Calculated properties

- Sc<sub>5</sub>TiN<sub>6</sub> (space group No. 12): revTPSS volume 11 Å³ per atom